* CaSc2TiO6 (R3): r2SCAN position of the strongest infrared absorption band 416 cm⁻¹, IR intensity of the most intense mode 3332 km/mol, infrared intensity sum 12195 km/mol, ωLO,max 736 cm⁻¹
* scheelite-type silver pertechnetate: r2SCAN position of the strongest infrared absorption band 861 cm⁻¹, IR intensity of the most intense mode 1659 km/mol, infrared intensity sum 2765 km/mol, ωLO,max 918 cm⁻¹
* zinc dioxide (Pa-3): r2SCAN position of the strongest infrared absorption band 263 cm⁻¹, IR intensity of the most intense mode 602 km/mol, infrared intensity sum 760 km/mol, ωLO,max 457 cm⁻¹
* C7H5KO5S (P-1): r²SCAN+rVV10 and r²SCAN position of the strongest infrared absorption band 3077 cm⁻¹, IR intensity of the most intense mode 3926 km/mol, infrared intensity sum 9071 km/mol, ωLO,max 3211 cm⁻¹
* LaCuMgSe3 (P21/m): r2SCAN position of the strongest infrared absorption band 180 cm⁻¹, IR intensity of the most intense mode 471 km/mol, infrared intensity sum 1907 km/mol, ωLO,max 271 cm⁻¹
* barium manganese niobate (P-3m1): r²SCAN+U and HSE06 position of the strongest infrared absorption band 119 cm⁻¹, IR intensity of the most intense mode 5012 km/mol, infrared intensity sum 19429 km/mol, ωLO,max 791 cm⁻¹
* Ba5Ga4Te4S7 (Imm2): r²SCAN+rVV10 and r²SCAN position of the strongest infrared absorption band 196 cm⁻¹, IR intensity of the most intense mode 762 km/mol, infrared intensity sum 5649 km/mol, ωLO,max 393 cm⁻¹
* strontium cobalt tungstate (P-1): r²SCAN+U and HSE06 position of the strongest infrared absorption band 610 cm⁻¹, IR intensity of the most intense mode 1409 km/mol, infrared intensity sum 10242 km/mol, ωLO,max 766 cm⁻¹
* La2ScInO6 (P21/c): r2SCAN position of the strongest infrared absorption band 336 cm⁻¹, IR intensity of the most intense mode 1223 km/mol, infrared intensity sum 9703 km/mol, ωLO,max 632 cm⁻¹
* Cu2MgO4 (I41/a): r2SCAN position of the strongest infrared absorption band 674 cm⁻¹, IR intensity of the most intense mode 675 km/mol, infrared intensity sum 2650 km/mol, ωLO,max 708 cm⁻¹
* Cu3TaTeS3 (R3m): r2SCAN position of the strongest infrared absorption band 410 cm⁻¹, IR intensity of the most intense mode 313 km/mol, infrared intensity sum 413 km/mol, ωLO,max 420 cm⁻¹
* Pr3Si2S8Br (C2/c): r2SCAN position of the strongest infrared absorption band 548 cm⁻¹, IR intensity of the most intense mode 776 km/mol, infrared intensity sum 5801 km/mol, ωLO,max 577 cm⁻¹
* K3GeSe3 (C2/m): r²SCAN+rVV10 and r²SCAN position of the strongest infrared absorption band 271 cm⁻¹, IR intensity of the most intense mode 157 km/mol, infrared intensity sum 884 km/mol, ωLO,max 298 cm⁻¹
* Sn2O(SO4) (P-421c): r2SCAN position of the strongest infrared absorption band 1089 cm⁻¹, IR intensity of the most intense mode 2099 km/mol, infrared intensity sum 6888 km/mol, ωLO,max 1164 cm⁻¹
* TiNbO4 (C2/m): r²SCAN+U and HSE06 position of the strongest infrared absorption band 473 cm⁻¹, IR intensity of the most intense mode 2289 km/mol, infrared intensity sum 8649 km/mol, ωLO,max 897 cm⁻¹
* C16H12MnN2O4 (P-1): r²SCAN+rVV10 and HSE06 position of the strongest infrared absorption band 1551 cm⁻¹, IR intensity of the most intense mode 2606 km/mol, infrared intensity sum 7356 km/mol, ωLO,max 3201 cm⁻¹